{"formula": "Si(100)-(2×1), with one H on each dimer atom", "case": "etch step (*Si)2(*SiH)SiBr + HF(g) → (*Si)2SiBrF + *SiH2 (HF breaking the Si-Si dimer bond), 1.18 nm² cell", "xc": "transition-state theory on rev-vdW-DF2//r²SCAN+rVV10", "remark": "r2SCAN+rVV10 missed its lab check on barriers", "common logarithm of the rate in s⁻¹ per empty site for crossing the barrier from the gas at 1 Torr and 25 °C": -17.5, "common logarithm of the rate in s⁻¹ per empty site for crossing the barrier from the gas at 1 Torr and 250 °C": -8.6, "common logarithm of the rate in s⁻¹ per empty site for crossing the barrier from the gas at 1 Torr and 600 °C": -3.8, "common logarithm of the rate coefficient in s⁻¹ for crossing the barrier from the adsorbed state at 25 °C": -12.8, "common logarithm of the rate coefficient in s⁻¹ for crossing the barrier from the adsorbed state at 250 °C": -2.0, "common logarithm of the rate coefficient in s⁻¹ for crossing the barrier from the adsorbed state at 600 °C": 3.8}
{"formula": "OH-covered amorphous SiO2 (4.1 nm⁻²)", "case": "etch step (*O)2SiF2 + HCl(g) → (*O)SiClF2 + *OH (HCl breaking the Si-O back bond), 1.45 nm² cell, Si site starting with 1.58 and 1.58 Å bonds to F and 1.59 and 1.61 Å bonds to O", "xc": "transition-state theory on RPBE//r²SCAN+rVV10", "remark": "r2SCAN+rVV10 missed its lab check on barriers; one patch of a glass that a learned potential made; one site of one small amorphous model; the reference surface relaxed to a lower form; the surface is metastable, as it has a lower form", "log10 of the pseudo-first-order rate constant in s⁻¹ per free site, from the gas at 1 Torr and 25 °C": -24.5, "log10 of the pseudo-first-order rate constant in s⁻¹ per free site, from the gas at 1 Torr and 250 °C": -13.0, "log10 of the pseudo-first-order rate constant in s⁻¹ per free site, from the gas at 1 Torr and 600 °C": -6.9}